Computed values

formula  space group  system  theory  remark  a_iso(²⁷Al) [MHz]  ²⁷Al anisotropic hyperfine constant b (A∥ = a + 2b) [MHz]
α-Al2O3  R-3c  interstitial Ru, charge +1, spin 1/2, about Ci symmetry, nucleus: Al with 6 O at 1.84 to 1.97 Å, 3.67 Å from the atom with the most spin, mean of 2 alike  PBEsol on HSE06 geometries  the isotropic part lacks core polarization  1.63  0.39
wurtzite AlN  P63mc  Pt on Al's site, charge +2, spin 1/2, about Cs symmetry, nucleus: Al with 4 N at 1.86 to 1.95 Å, 3.23 Å from the atom with the most spin, mean of 2 alike  r²SCAN on HSE06 geometries  the isotropic part lacks core polarization  15.2  1.68